DFT results

| Crystal | Space group | Case | Functional | Largest host-atom relaxation distance [Å] |
|---|---|---|---|---|
| Ag₅Cu | P4/mmm | neutral Ag interstitial, 24 atoms per supercell | DFT-r2SCAN | 2.698 |
| Sc6PtCu5 | Cmmm | neutral H interstitial, 36-atom cell | DFT-r2SCAN | 0.103 |
| Ga₄Al₂P₃As₃ | Pm | neutral P interstitial, 24 atoms per supercell | DFT-r2SCAN | 1.105 |
| Mg₆CrMnO₈ | P4/mmm | neutral O interstitial, 32 atoms per supercell | DFT-r2SCAN | 0.487 |